1. AuCuV2S4 in P-6m2: PET-OMat-S (machine-learned potential) VRH shear modulus G 40.57 GPa, Hill Young's modulus EH 105.7 GPa, elastic constant C11 122.0 GPa, elastic constant C12 23.27 GPa, elastic constant C13 76.26 GPa, elastic constant C33 357.0 GPa
2. Al4PAs3 in No. 160: PET-OMat-S+D3(BJ) (machine-learned potential) VRH shear modulus G 40.95 GPa, Hill Young's modulus EH 104.2 GPa, elastic constant C11 138.9 GPa, elastic constant C12 48.58 GPa, elastic constant C13 40.20 GPa, elastic constant C33 149.8 GPa
3. Mn2Fe2PtNi3 in No. 38: PET-OMat-S (machine-learned potential) VRH shear modulus G 63.14 GPa, Hill Young's modulus EH 164.4 GPa
4. cubic perovskite calcium titanate: DFT (PBE) VRH shear modulus G 105.2 GPa, Hill Young's modulus EH 262.8 GPa, elastic constant C11 331.1 GPa, elastic constant C12 96.63 GPa, elastic constant C44 97.86 GPa [experimental value: CaTiO3 (perovskite, Pnma): shear modulus = 104 GPa]
5. L12 Fe3Ge: CHGNet 0.3.0 (machine-learned potential) VRH shear modulus G 20.53 GPa, Hill Young's modulus EH 57.83 GPa, elastic constant C11 110.1 GPa, elastic constant C12 103.0 GPa, elastic constant C44 52.70 GPa, Poisson's ratio (Voigt–Reuss–Hill average) 0.409
6. SnSi4C5 in No. 160: PET-MAD-S 1.6 (machine-learned potential) VRH shear modulus G 148.3 GPa, Hill Young's modulus EH 354.5 GPa, elastic constant C11 420.8 GPa, elastic constant C12 95.18 GPa, elastic constant C13 58.07 GPa, elastic constant C33 479.2 GPa
7. cesium telluride (Cs2Te) in No. 194: PET-MAD-S 1.6 (machine-learned potential) VRH shear modulus G 6.87 GPa, Hill Young's modulus EH 17.92 GPa, elastic constant C11 29.62 GPa, elastic constant C12 20.41 GPa, elastic constant C13 4.98 GPa, elastic constant C33 23.63 GPa
8. CoPtNi in No. 156: EAM (force field) VRH shear modulus G 57.78 GPa, Hill Young's modulus EH 157.2 GPa, elastic constant C11 288.2 GPa, elastic constant C12 155.9 GPa, elastic constant C13 129.4 GPa, elastic constant C33 280.6 GPa
9. GeSiO4 in Cmmm: DFT (PBE) VRH shear modulus G 151.2 GPa, Hill Young's modulus EH 371.2 GPa
10. 3R-MoSSe in R3m: optB88-vdW VRH shear modulus G 33.56 GPa, Hill Young's modulus EH 82.99 GPa, elastic constant C11 188.4 GPa, elastic constant C12 49.88 GPa, elastic constant C13 14.87 GPa
11. silicon (Si): DFT-LDA VRH shear modulus G 62.92 GPa, Hill Young's modulus EH 154.9 GPa, elastic constant C11 159.8 GPa, elastic constant C12 63.94 GPa, elastic constant C44 75.49 GPa [experimental value: shear modulus = 66.2 GPa, Young's modulus = 163 GPa, C11 = 165.64 GPa (diamond, single crystal), C12 = 63.9 GPa (diamond, 300 K), C44 = 80.36 GPa]
12. Cd6S2Se3Te in P3m1: DFT-LDA VRH shear modulus G 15.64 GPa, Hill Young's modulus EH 43.03 GPa, elastic constant C11 79.00 GPa, elastic constant C12 49.53 GPa, elastic constant C13 42.42 GPa, elastic constant C33 91.24 GPa
13. Fe5Co4Ni in No. 123: MACE-MPA-0 (machine-learned potential) VRH shear modulus G 92.60 GPa, Hill Young's modulus EH 240.4 GPa, elastic constant C11 269.9 GPa, elastic constant C12 166.1 GPa, elastic constant C13 163.7 GPa, elastic constant C33 259.1 GPa
14. ScGaAl2N4 in No. 10: PET-MAD-S 1.6 (machine-learned potential) VRH shear modulus G 175.3 GPa, Hill Young's modulus EH 424.0 GPa
15. TiGe in F-43m, on the lattice of SnGe: PET-OMat-S (machine-learned potential) VRH shear modulus G 0.32 GPa, Hill Young's modulus EH 0.940 GPa, elastic constant C11 25.26 GPa, elastic constant C12 24.88 GPa, elastic constant C44 0.44 GPa, Poisson's ratio (Voigt–Reuss–Hill average) 0.494
16. ThRu3Si2 in P6/mmm: PET-OMat-S (machine-learned potential) VRH shear modulus G 102.5 GPa, Hill Young's modulus EH 261.6 GPa, elastic constant C11 326.9 GPa, elastic constant C12 107.9 GPa, elastic constant C13 137.5 GPa, elastic constant C33 329.4 GPa